DFT results

α-cristobalite SiO2(101) slab with single (Q3) silanols at a coverage of 4.9 nm⁻², C atom (in C2H6O2Sb; bonded to 2 H, O and C) of the adsorbed product of the step O-Sb(OEt)2* + H2O → O-Sb(OH)(OEt)* + EtOH (earlier: Sb(OEt)3 binds at O-H and loses OEt as EtOH), at a coverage of 0.61/nm²
functional: PBEsol ΔSCF on r2SCAN+rVV10 geometries
remark: its lab check passed, but had no case like this; the product may have lower forms; less sure, as electrons probably drifted into a level that the hole pulls down
core-level C 1s binding energy (from the vacuum level of the adsorbate-free surface, calibrated to one measured line): 292.35 eV

fluorinated w-ZnO(10-10), 11.9 F nm⁻², C atom (bonded to 2 C and N) of intact adsorbed aniline, at a coverage of 0.75/nm²
functional: PBEsol ΔSCF on r2SCAN+rVV10 geometries
remark: its lab check passed, but had no case like this; the surface is metastable, as it has a lower form; a bond of the surface opens
core-level C 1s binding energy (from the vacuum level of the adsorbate-free surface, calibrated to one measured line): 292.15 eV

hydroxylated monoclinic HfO2(001), with 7.6 bridging OH per nm², C atom (bonded to 3 H and C; one of 2 alike) of intact adsorbed iPrOH, coverage 0.95 per nm²
functional: PBEsol ΔSCF on r2SCAN+rVV10 geometries
remark: its lab check passed, but had no case like this
core-level C 1s binding energy (from the vacuum level of the adsorbate-free surface, calibrated to one measured line): 290.44 eV

Ru(0001), with a full layer of H in fcc hollows, C atom (in a molecule with no bond to the surface; bonded to 2 H, N and C; one of 2 alike) of intact adsorbed SiMe3(NEt2), coverage 0.99 per nm²
functional: r2SCAN ΔSCF on r2SCAN+rVV10 geometries
remark: its lab check passed, but had no case like this; at best metastable, as a reacted form is lower
core-level C 1s binding energy (from the Fermi level, calibrated to one measured line): 284.80 eV

hydroxylated α-Al2O3(0001) (15.3 bridging OH/nm²), C atom (in a molecule with no bond to the surface; bonded to 3 H and Si; one of 2 alike) of intact adsorbed SiMe2(NMe2)2, at a coverage of 0.73/nm²
functional: HSE06 ΔSCF on r2SCAN+rVV10 geometries
remark: its lab check passed, but had no case like this
core-level C 1s binding energy (from the vacuum level of the adsorbate-free surface, calibrated to one measured line): 288.96 eV

pristine β-Si3N4(0001), C atom (bonded to 2 C and Co) of intact adsorbed dicobalt hexacarbonyl tert-butylacetylene, at a coverage of 0.67/nm²
functional: HSE06 ΔSCF on r2SCAN+rVV10 geometries
remark: its lab check passed, but had no case like this; the surface is metastable, as it has a lower form; partly dissociated, with a bond stretched by over 18%; at best metastable, as a reacted form is lower; a bond of the surface opens
core-level C 1s binding energy (from the vacuum level of the adsorbate-free surface, calibrated to one measured line): 288.50 eV

clean Cu(111) surface, C atom (in C4H10AlO; bonded to H, O and 2 C) of the adsorbed product of the step AlMe2(OiPr) → AlMe(OiPr)* + Me*, at a coverage of 1.14/nm²
functional: PBEsol ΔSCF on r2SCAN+rVV10 geometries
remark: its lab check passed, but had no case like this; the product may have lower forms
core-level C 1s binding energy (from the Fermi level, calibrated to one measured line): 286.36 eV

(NH2 + H)/AlN(10-10) (one Al-NH2 bond per top Al, one N-H bond per top N), C atom (in C2H3O2, which has no bond to the surface; bonded to 3 H and C) of reacted acetic acid (split into C2H3O2 (with no bond to the surface) and H (on N)), at a coverage of 1.08/nm²
functional: HSE06 ΔSCF on r2SCAN+rVV10 geometries
remark: its lab check passed, but had no case like this; other products may be lower
core-level C 1s binding energy (from the vacuum level of the adsorbate-free surface, calibrated to one measured line): 289.19 eV

hydroxylated (001) surface of anatase TiO2 with 4.7 terminal OH groups per nm², C atom (in C7H20NSi, which has no bond to the surface; bonded to 3 H and C; 4.3 Å above the adsorbate-free surface's top heavy atom) of reacted SiMe3(NEt2) (turned into C7H20NSi (with H from the slab, with no bond to the surface)), at a coverage of 0.78/nm²
functional: PBEsol ΔSCF on r2SCAN+rVV10 geometries
remark: its lab check passed, but had no case like this; the real surface's full reconstruction is left out; other products may be lower
core-level C 1s binding energy (from the vacuum level of the adsorbate-free surface, calibrated to one measured line): 291.63 eV

(2×1)-reconstructed Si(100) surface with each dimer atom capped by one F, C atom (bonded to 3 H and N; C-N 1.45 Å; one of 4 alike) of intact adsorbed ZrCp(NMe2)3, at a coverage of 0.85/nm²
functional: PBEsol ΔSCF on r2SCAN+rVV10 geometries
remark: its lab check passed, but had no case like this; at best metastable, as a reacted form is lower
core-level C 1s binding energy (from the vacuum level of the adsorbate-free surface, calibrated to one measured line): 291.42 eV